First-principles data

MgRh$_2$Al(1 1 0) (P4/mmm), 4.2 Å thin film
functional: DFT (r2SCAN)
density of states within about 0.2 eV of the Fermi level: 0.576 states/eV per atom

V5Al3 (I-4m2), (100) surface, 9.2 Å film
functional: optPBE-vdW
density of states within about 0.2 eV of the Fermi level: 0.946 states/eV per atom

Hf2CuZn6 (P-3m1)
functional: DFT (r2SCAN)
density of states within about 0.2 eV of the Fermi level: 0.572 states/eV per atom

Hf$_6$Sb$_2$As, (10$\bar{1}$0) thin film, ca. 13 Å thick, in the ordered crystal's own setting
functional: HISS
density of states within about 0.2 eV of the Fermi level: 0.417 states/eV per atom

MnGaSn, (001) thin film, film thickness ~12 Å
functional: TASK
density of states within about 0.2 eV of the Fermi level: 0.401 states/eV per atom
spin polarisation near the Fermi level: -31.48 %
largest spin moment on one atom: 3.679 μB

Rh$_2$Sn(1 1 0) (Pnma), 5.0 Å thin film
functional: hybrid DFT (HSE06)
density of states within about 0.2 eV of the Fermi level: 0.697 states/eV per atom

FeNiSe$_4$ (C2/m), isolated sheet, 1-layer slab
functional: hybrid DFT (HSE06)
density of states within about 0.2 eV of the Fermi level: 0.184 states/eV per atom
spin polarisation near the Fermi level: 70.07 %
largest spin moment on one atom: 2.576 μB

Sc4Pt3Ga (R-3m), (11-20) surface, 11.6 Å film
functional: r2SCAN+SOC
density of states within about 0.2 eV of the Fermi level: 0.561 states/eV per atom

diniobium carbide (P$\bar{3}$m1)
functional: DFT-PBEsol
density of states within about 0.2 eV of the Fermi level: 0.482 states/eV per atom
mean Fermi velocity: 2.758 10⁵ m/s

ZrMn$_6$Ge$_6$(10$\bar{1}$1) (P6/mmm), 3.8 Å thin film
functional: DFT-PBEsol
density of states within about 0.2 eV of the Fermi level: 0.839 states/eV per atom
spin polarisation near the Fermi level: -13.49 %
largest spin moment on one atom: 2.780 μB

La$_6$RhCo$_2$(11$\bar{2}$0) (P$\bar{3}$1m), 13.9 Å thin film
functional: HISS
density of states within about 0.2 eV of the Fermi level: 0.789 states/eV per atom

Zr$_6$PtPd(1 0 0) (I4/mmm), 7.0 Å thin film
functional: DFT-PBEsol
density of states within about 0.2 eV of the Fermi level: 1.494 states/eV per atom

MoRuGe$_4$(0 1 0) (P2$_1$/m), 3.5 Å thin film
functional: DFT-PBEsol
density of states within about 0.2 eV of the Fermi level: 0.939 states/eV per atom

Sr$_6$Pt$_2$Au (P$\bar{3}$1m)
functional: SOGGA
density of states within about 0.2 eV of the Fermi level: 0.503 states/eV per atom

Pd$_3$InSn$_2$(1 0 0) (Cmcm), 12.2 Å thin film
functional: r2SCAN+SOC
density of states within about 0.2 eV of the Fermi level: 0.454 states/eV per atom

Zr$_3$Ga$_5$(1 1 0) (Cmcm), 11.0 Å thin film
functional: r2SCAN+SOC
density of states within about 0.2 eV of the Fermi level: 0.560 states/eV per atom

Mg3MnO4 (I4/mmm), (100) surface, 8.5 Å film
functional: DFT-PBEsol
remark: not the ground state
density of states within about 0.2 eV of the Fermi level: 0.042 states/eV per atom
spin polarisation near the Fermi level: 93.72 %
largest spin moment on one atom: 4.203 μB

Cd4FeOSe4 (I-4), (100) surface, 13.6 Å film
functional: DFT-PBEsol
density of states within about 0.2 eV of the Fermi level: 0.386 states/eV per atom
spin polarisation near the Fermi level: -96.42 %
largest spin moment on one atom: 3.224 μB

Au$_2$In(1 0 0) (Cmc2$_1$), 4.4 Å thin film
functional: hybrid DFT (HSE06)
remark: doubtful: the cells may differ in a second way, such as a distortion that only some of them made, so their differences needn't come from the stated change
density of states within about 0.2 eV of the Fermi level: 0.287 states/eV per atom

NiBi$_4$ (P4/nbm)
functional: SG4
density of states within about 0.2 eV of the Fermi level: 0.489 states/eV per atom

RuIr2Co2, (0001) film, about 10 Å thick (on the ordered crystal's own axes)
functional: optB86b-vdW
density of states within about 0.2 eV of the Fermi level: 1.512 states/eV per atom
spin polarisation near the Fermi level: -6.10 %
largest spin moment on one atom: 1.104 μB

Ag$_7$Cu$_3$ (P4mm)
functional: DFT (LDA)
density of states within about 0.2 eV of the Fermi level: 0.278 states/eV per atom

La$_2$Ni$_3$Si$_2$, (001) thin film, slab thickness of about 12 Å, indexed in the ordered cell, Ni atoms nearest the surface replaced with Pd
functional: hybrid DFT (HSE06)
density of states within about 0.2 eV of the Fermi level: 0.446 states/eV per atom

Au$_5$Zn$_4$Al(1 1 0) (P4/mmm), 8.9 Å thin film
functional: DFT-PBEsol
density of states within about 0.2 eV of the Fermi level: 0.279 states/eV per atom